Ti3Na2O7 (#11); r2SCAN; c_v at 298 K: 0.760 kJ/(kg K)
In2Mn3F8 (#12); r2SCAN+U+rVV10; c_v at 298 K: 0.535 kJ/(kg K)
MoTaBa2N5 (#36); r2SCAN; c_v at 298 K: 0.280 kJ/(kg K)
SnP2S6 (R3); r2SCAN+rVV10; c_v at 298 K: 0.508 kJ/(kg K)
CaSrF4 (#141); r2SCAN; c_v at 298 K: 0.654 kJ/(kg K)
GeSbF5 (P1); r2SCAN+rVV10; c_v at 298 K: 0.528 kJ/(kg K)
MnZnMg14O16 (#47); r2SCAN+U; c_v at 298 K: 0.838 kJ/(kg K)
ZnTi2O2(PO4)2 (Fdd2); r2SCAN; c_v at 298 K: 0.655 kJ/(kg K)